Computed values

[HSE06 hybrid DFT] monoclinic ZrO2, Zr interstitial, charge +3, spin 1/2, about C1 symmetry, nucleus: Zr with 7 O at 2.01 to 2.36 Å and 1 Zr at 2.57 Å, 2.57 Å from the atom with the most spin (remark: not checked against measurements): quadrupole interaction constant eQV_zz/h for zirconium-91 = 37.0 MHz, EFG asymmetry parameter η = 0.15
[r²SCAN on HSE06 geometries] ordered Hf0.5Zr0.5O2 [Pc, No. 7], Hf vacancy, polar orthorhombic phase, Hf and Zr in alternate (001) planes, charge -1, spin 1/2, about C1 symmetry, nucleus: Zr with 7 O at 2.02 to 2.42 Å, 2.42 Å from the atom with the most spin (remark: the state is in doubt): quadrupole interaction constant eQV_zz/h for zirconium-91 = -52.2 MHz, atomic spin population (Voronoi partitioning) = 0.000 electrons